Computed values

TASK gives interstitial O near the Al₂O₃/Ga-terminated GaAs(001) interface (1.0 Å into the amorphous Al2O3 from interface 2, the lower cation-terminated (001) face of GaAs against Al2O3, bonded to 1 Al + 2 Ga at charge +2, bonded to 1 Al + 2 Ga at charge -2) (remark: one site in one model; includes a wider rearrangement of the stack; the defect moves or rebonds away from this site; not converged with the cell's size; the same calculation in HSE06 missed its lab check) a 0/-2 trap level above the GaAs valence band edge of 0.57 eV. TASK gives V_As near the HfO₂/GaAs(110) interface (IF 1, upper (110) GaAs face against HfO₂, depth 3.1 Å in GaAs, NN: 4 Ga) (remark: one site in one model; a metastable level in HSE06; the defect moves or rebonds away from this site; the same calculation in HSE06 missed its lab check) a +1/0 trap level above the GaAs valence band edge of 0.72 eV, a 0/-1 trap level above the GaAs valence band edge of 0.31 eV and a -1/-2 trap level above the GaAs valence band edge of 1.44 eV.